Compound & Symmetry & Theory & Result \\
\hline
BaY(PO4)2 & C2/m & r2SCAN & EFG Vzz (P) 1.37 ×10²¹ V/m²; EFG asymmetry parameter η at the P site 0.15 \\
Hf2V2O8(SO4) & No. 9 & r2SCAN & Hf 5d electron count per atom (filled states) 1.6; VBM-referenced center of mass of the occupied Hf 5d partial DOS -3.16 eV; V 3d electron count per atom (filled states) 2.9; VBM-referenced center of mass of the occupied V 3d partial DOS -3.09 eV; S 3p electron count per atom (filled states) 1.2; VBM-referenced center of mass of the occupied S 3p partial DOS -6.66 eV \\